Calculated properties

Calculations on an ordered monolayer of the carboxylic acid C19H38O2 (R-COOH → RCOO* + ½ H2, R = octadecyl) on bare WC(0001), ending in W (2-molecule cell, 3.9 molecules/nm²) with rev-vdW-DF2 (remark: this kind of calculation missed its lab check; such changes were mostly too negative; a carboxylate has bent over, and binds through its carbon too) yield a ΔΦ of -1.37 eV.
With optB88-vdW on rev-vdW-DF2 geometries, we obtain for an ordered monolayer of the silanetriol C4H12O3Si (O-H* + R-Si(OH)3 → O-Si(OH)2R* + H2O, R = butyl) on HfO₂(001) (monoclinic), hydroxylated, 7.6 bridging OH·nm⁻² (1-molecule cell, 3.79 molecules/nm²) (remark: this kind of calculation missed its lab check; such changes were mostly too negative; the silanes aren't cross-linked) a coating-induced vacuum level shift without band bending of -0.62 eV.
With BEEF-vdW on rev-vdW-DF2 geometries, we obtain for an ordered monolayer of the carboxylic acid C12H25NO2 (R-COOH → RCOO* + H*, R = 11-aminoundecyl, H* on a surface anion) on bare monoclinic WO₃(001) substrate (1-molecule cell, 1.84 molecules/nm²) (remark: this kind of calculation missed its lab check; such changes were mostly too negative; protons moved, so the layer isn't quite the equation's product) a coating-induced vacuum level shift without band bending of -0.92 eV.
Calculations on an ordered monolayer of the sulfonic acid C4H10O3S (R-SO3H → RSO3* + H*, R = butyl, H* on a surface anion) on bare tetragonal SrTiO3(001), TiO2-ended (1-molecule cell, 3.3 molecules/nm²) with r2SCAN+rVV10 on rev-vdW-DF2 geometries (remark: this kind of calculation missed its lab check; such changes were mostly too negative) yield a coating-induced vacuum level shift without band bending of 0.67 eV.
With rev-vdW-DF2, we obtain for an ordered monolayer of the thiol C11H24OS (R-SH → RS* + H*, R = 11-hydroxyundecyl, H* on a surface anion) on bare monoclinic ZrO₂(1̄11) substrate (2-molecule cell, 4.51 molecules/nm²) (remark: this kind of calculation missed its lab check; such changes were mostly too negative; protons moved, so the layer isn't quite the equation's product) a coating-induced vacuum level shift without band bending of 0.05 eV.
Calculations on an ordered monolayer of the phosphonic acid C4H11O3P (R-PO(OH)2 → RPO3H* + ½ H2, R = butyl) on bare θ-TaN(0001), ending in Ta (2-molecule cell, 3.84 molecules/nm²) with rev-vdW-DF2 (remark: this kind of calculation missed its lab check; such changes were mostly too negative; a head's P has sunk onto the metal, so it's no plain phosphonate; a proton has passed between the heads, so the equation gives their average form) yield a ΔΦ of -2.13 eV.
With r2SCAN+rVV10 on rev-vdW-DF2 geometries, we obtain for an ordered monolayer of the thiol C4H10S (R-SH → RS* + ½ H2, R = butyl) on Re(0001) (clean surface) (1-molecule cell, 5.08 molecules/nm²) (remark: this kind of calculation missed its lab check; such changes were mostly too negative) a ΔΦ of -1.64 eV.
With BEEF-vdW on rev-vdW-DF2 geometries, we obtain for an ordered monolayer of the amine C6H7N (R-NH2 → RNH2*, R = phenyl) on bare hexagonal La2O3(0001) (2.99 molecules per nm², 2 per cell) (remark: this kind of calculation missed its lab check; such changes were mostly too negative) a coating-induced vacuum level shift without band bending of -0.48 eV.
With rev-vdW-DF2, we obtain for an ordered monolayer of the phosphonic acid C6H7O3P (R-PO(OH)2 → RPO3H* + H*, R = phenyl, H* on a surface anion) on unmodified MgO (100) surface (2-molecule cell, 4.55 molecules/nm²) (remark: this kind of calculation missed its lab check; such changes were mostly too negative; protons moved, so the layer isn't quite the equation's product; the molecules pull a cation off the surface, and may etch it) a coating-induced vacuum level shift without band bending of -0.83 eV.
Calculations on an ordered monolayer of the amine C10H6F17N (R-NH2 → RNH2*, R = 1H,1H,2H,2H-perfluorodecyl) on adsorbate-free α-Al₂O₃(11̄02) (1-molecule cell, 2.05 molecules/nm²) with rev-vdW-DF2 (remark: this kind of calculation missed its lab check; such changes were mostly too negative) yield a coating-induced vacuum level shift without band bending of -0.73 eV.
With r2SCAN+rVV10 on rev-vdW-DF2 geometries, we obtain for an ordered monolayer of the phosphonic acid C11H26NO3P (R-PO(OH)2 → RPO3H* + ½ H2, R = 11-aminoundecyl) on Pt(111) (clean surface) (1-molecule cell, 5 molecules/nm²) (remark: this kind of calculation missed its lab check; such changes were mostly too negative; includes a rearrangement of the surface) a ΔΦ of -3.20 eV.
With BEEF-vdW on rev-vdW-DF2 geometries, we obtain for an ordered monolayer of the phosphonic acid C2H7O3P (R-PO(OH)2 → RPO3H* + H*, R = ethyl, H* on a surface anion) on bare AlN(10-10) (4.32 molecules per nm², 2 per cell) (remark: this kind of calculation missed its lab check; such changes were mostly too negative; protons moved, so the layer isn't quite the equation's product; the molecules pull a cation off the surface, and may etch it) a coating-induced vacuum level shift without band bending of -0.52 eV.